DFT-PBEsol gives tetragonal AlRbH4 in #119 an E_f of -0.17 eV atom⁻¹.
MACE-MPA-0 (machine-learned potential) gives monoclinic ReZrNb2 in #10 an E_f of -0.07 eV atom⁻¹.
DFT-PBE predicts that orthorhombic SnZn2Li6Ni6Ge in #42 has an E_f of -0.15 eV atom⁻¹.
DFT-PBE predicts that trigonal Al2GaPAs2 in #156 has an E_f of -0.47 eV atom⁻¹.
revPBE predicts that GaY2H9 in P-3m1 (remark: doubtful: it includes the strain energy of another functional's geometry) has an E_f of 0.00 eV atom⁻¹.
LAK predicts that monoclinic Pb2Ge3C5 in #5 (remark: doubtful: it includes the strain energy of another functional's geometry) has an E_f of 0.87 eV atom⁻¹.
DFT (LDA) predicts that monoclinic Sc2YN3 in #15 (remark: doubtful: it includes the strain energy of another functional's geometry) has an E_f of -2.27 eV atom⁻¹.
PBE+U predicts that monoclinic Cr2Ag3NaO6 in #7 has an E_f of -1.30 eV atom⁻¹.
PBE+U predicts that MnSr2Si2O7 melilite has an E_f of -3.21 eV atom⁻¹.
DFT-PBE predicts that trigonal Mo3Hf3C2N4 in #164 (remark: doubtful: it includes the strain energy of another functional's geometry) has an E_f of -0.46 eV atom⁻¹.
vdW-DF2 gives tetragonal Li3Mn in #123 (remark: doubtful: it includes the strain energy of another functional's geometry) an E_f of 0.17 eV atom⁻¹.
PET-OMAD-S (machine-learned potential) predicts that monoclinic VTa3Ti4C8 in #12 has an E_f of -0.84 eV atom⁻¹.